Computed values

bare AlN(10-10), gain peak (mostly the antisymmetric C-H stretch of CH3 bonded to N; the 4th highest in wavenumber of 4 such) in the infrared difference spectrum (after less before, reacting groups only, field normal to the surface, 20 cm-1 line width) of the step Hf(NMe2)4 → Hf(NMe2)3* + NMe2*, 0.9 nm² cell by r2SCAN+rVV10 (remark: not checked against measurements; the product may have lower forms) -> infrared intensity gained (per cell, as that of one line of the same height) 44 km/mol
hydroxylated α-Al2O3(0001) with a bridging OH density of 15.3 nm⁻², gain peak (mostly the O-H stretch of hydrogen-bonded OH bonded to two Al; the lower in wavenumber of 2 such) in the infrared difference spectrum (after less before, reacting groups only, field normal to the surface, 20 cm-1 line width) of the step O-H* + SiPh(OMe)3 → O-SiPh(OMe)2* + MeOH, 1.4 nm² cell by r2SCAN+rVV10 (remark: not checked against measurements; the product may have lower forms) -> infrared intensity gained (per cell, as that of one line of the same height) 180 km/mol
dimerized Ge(100)-(2×1) slab with one Ge–SH and one Ge–H bond per dimer (all Ge–SH on the same side of the row), gain peak (mostly the Ge-H stretch of GeH bonded to three Ge) in the infrared difference spectrum (after less before, reacting groups only, field normal to the surface, 20 cm-1 line width) of the step S-H* + HfCl4 → S-HfCl3* + HCl, 1.3 nm² cell by r2SCAN+rVV10 (remark: not checked against measurements; the product may have lower forms) -> infrared intensity gained (per cell, as that of one line of the same height) 17 km/mol
Ru(0001), with a quarter layer of O in hcp hollows (2×2), gain peak (mostly the antisymmetric C-H stretch of CH3 bonded to N; the higher in wavenumber of 2 such) in the infrared difference spectrum (after less before, reacting groups only, field normal to the surface, 20 cm-1 line width) of the step Ti(NMe2)4 → Ti(NMe2)3* + NMe2*, 1.0 nm² cell by r2SCAN+rVV10 (remark: not checked against measurements; the product may have lower forms) -> infrared intensity gained (per cell, as that of one line of the same height) 1.5 km/mol
β-Si3N4(0001) with 6.0 NH2 and 6.0 NH per nm², gain peak (mostly the wag of NH2 bonded to two Si) in the infrared difference spectrum (after less before, reacting groups only, field normal to the surface, 20 cm-1 line width) of the step N-H* + MoCl5 → N-MoCl4* + HCl, 1.5 nm² cell by r2SCAN+rVV10 (remark: not checked against measurements; other bonds also changed, which the equation doesn't show; the product may have lower forms) -> infrared intensity gained (per cell, as that of one line of the same height) 21 km/mol
OH/Si(111) at 1 ML coverage (one OH atop each surface Si), gain peak (mostly the O-H stretch of hydrogen-bonded OH bonded to Si) in the infrared difference spectrum (after less before, reacting groups only, field normal to the surface, 20 cm-1 line width) of the step O-H* + MoO2Cl2 → O-MoO2Cl* + HCl, 1.2 nm² cell by r2SCAN+rVV10 (remark: not checked against measurements; an idealized termination; the product may have lower forms) -> infrared intensity gained (per cell, as that of one line of the same height) 88 km/mol
OH-terminated α-cristobalite SiO2(101) with 4.9 single Si-OH groups per nm², gain peak (mostly the C-C stretch of CH bonded to two C and Hf) in the infrared difference spectrum (after less before, reacting groups only, field normal to the surface, 20 cm-1 line width) of the step O-Hf(C5H5)2Cl* + H2O → O-Hf(C5H5)2(OH)* + HCl (earlier: HfCp2Cl2 binds at O-H and loses Cl as HCl), 1.6 nm² cell by r2SCAN+rVV10 (remark: not checked against measurements; the product may have lower forms) -> infrared intensity gained (per cell, as that of one line of the same height) 2.1 km/mol
hydroxylated monoclinic HfO2(-111), with 2.3 terminal OH and 2.3 bridging OH per nm², gain peak (mostly the Si-H stretch of SiH bonded to Hf and two O) in the infrared difference spectrum (after less before, reacting groups only, field normal to the surface, 20 cm-1 line width) of the step O-H* + SiH3(NSi2H6) → O-SiH3* + disilazane, 1.3 nm² cell by r2SCAN+rVV10 (remark: not checked against measurements; the product may have lower forms) -> infrared intensity gained (per cell, as that of one line of the same height) 53 km/mol